Relaxed structures from a DFT study of GaAlAs2 (P-4m2) with Mg on 3.12% of the Ga sites (3.4×10²⁰ cm⁻³); ordered alloy, periodic array of neutral dopants, at the undoped r2SCAN lattice

They can include metastable forms, forms that only their symmetry keeps from distorting, and reference structures, such as a clean host or a free molecule. Many lattices were held, and may come from another functional.

A doped cell (32 Al, 64 As, 31 Ga and 1 Mg atoms), relaxed in r2SCAN on the undoped crystal's lattice:
128
Lattice="8.0284 8.0284 11.3381 8.0284 -8.0284 -11.3381 -8.0284 8.0284 -11.3381" pbc="T T T"
As 2.006 0 -18.44
Ga 0 0 -17.018
Ga 4.007 0 -17.012
As 4.015 -2.007 -15.587
As 0 2.006 -15.588
As 4.015 2.007 -15.587
Al 2.008 -2.008 -14.175
Al 6.02 -2.012 -14.17
Al -2.008 2.008 -14.175
Al 2.008 2.008 -14.175
Al 6.02 2.012 -14.17
As 6.028 -4.019 -12.76
As 2.007 0 -12.761
As 6.023 0 -12.762
As -2.008 4.013 -12.758
As 2.008 4.013 -12.758
As 6.028 4.019 -12.76
Ga 4.021 -4.021 -11.338
Ga 8.028 -4.008 -11.314
Ga 0 0 -11.338
Ga 4.016 0 -11.339
Ga -4.021 4.021 -11.338
Ga 0 4.016 -11.338
Ga 4.021 4.021 -11.338
Ga 8.028 4.008 -11.314
As 8.028 -5.952 -9.866
As 4.013 -2.008 -9.918
As 8.028 -1.991 -9.915
As 0 2.007 -9.915
As 4.013 2.008 -9.918
As 8.028 1.991 -9.915
As -4.019 6.028 -9.916
As 0 6.023 -9.914
As 4.019 6.028 -9.916
As 8.028 5.952 -9.866
Al 6.035 -6.001 -8.5
Al 10.021 -6.001 -8.5
Al 2.008 -2.008 -8.501
Al 6.021 -2.006 -8.504
Al -2.008 2.008 -8.501
Al 2.008 2.008 -8.501
Al 6.021 2.006 -8.504
Al -2.012 6.021 -8.506
Al 2.012 6.02 -8.506
Al 6.035 6.001 -8.5
Al 10.021 6.001 -8.5
As 6.013 -4.005 -7.082
As 10.044 -4.005 -7.082
As 2.006 0 -7.089
As 6.02 0 -7.091
As 10.036 0 -7.091
As -2.007 4.015 -7.089
As 2.007 4.015 -7.089
As 6.013 4.005 -7.082
As 10.044 4.005 -7.082
As -2.008 8.028 -7.092
As 2.008 8.028 -7.092
As 6.022 8.028 -7.102
Ga 4.017 -4.011 -5.669
Ga 8.028 -4.013 -5.672
Ga 12.04 -4.011 -5.669
Ga 0 0 -5.659
Ga 4.015 0 -5.666
Ga 8.028 0 -5.669
Ga 12.042 0 -5.666
Ga 0 4.007 -5.664
Ga 4.017 4.011 -5.669
Ga 8.028 4.013 -5.672
Ga 12.04 4.011 -5.669
Ga 0 8.028 -5.669
Ga 4.021 8.028 -5.674
As 4.023 -2.015 -4.256
As 12.034 -2.015 -4.256
As 4.023 2.015 -4.256
As 12.034 2.015 -4.256
As 8.028 -2.008 -4.247
As 0 2.006 -4.236
As 8.028 2.008 -4.247
As 0 6.02 -4.247
As 4.013 6.021 -4.249
As 8.028 6.023 -4.249
As 0 10.037 -4.247
As 4.013 10.036 -4.249
Al 2.028 -1.993 -2.838
Al 6.022 -2.007 -2.834
Al 10.034 -2.007 -2.834
Al 14.029 -1.993 -2.838
Al 2.028 1.993 -2.838
Al 6.022 2.007 -2.834
Al 10.034 2.007 -2.834
Al 14.029 1.993 -2.838
Al 2.008 6.016 -2.832
Al 6.021 6.02 -2.837
Al 2.008 10.04 -2.832
As 2.077 0 -1.472
As 13.98 0 -1.472
As 6.037 0 -1.423
As 10.019 0 -1.423
As 2.001 4.009 -1.422
As 6.02 4.015 -1.42
As 10.037 4.015 -1.42
As 2.006 8.028 -1.424
As 6.021 8.028 -1.423
As 2.001 12.047 -1.422
Mg 0 0 0
Ga 4.02 0 -0.024
Ga 8.028 0 -0.002
Ga 12.036 0 -0.024
Ga 4.007 4.007 0
Ga 8.028 4.012 0
Ga 0 8.028 0.002
Ga 4.012 8.028 0
As 4.009 2.001 1.422
As 8.028 2.006 1.424
As 12.047 2.001 1.422
As 4.015 6.02 1.42
As 8.028 6.021 1.423
As 4.015 10.037 1.42
Al 6.016 2.008 2.832
Al 10.04 2.008 2.832
Al 2.007 6.022 2.834
Al 6.02 6.021 2.837
Al 2.007 10.034 2.834
As 6.021 4.013 4.249
As 10.036 4.013 4.249
As 6.023 8.028 4.249
Ga 8.028 4.021 5.674
As 8.028 6.022 7.102
